| crystal | symmetry | theory | calculated smallest direct gap [eV] |
|---|---|---|---|
| Hf2ZrSnS8 | P2/m | GW (G0W0@r2SCAN) | 1.717 |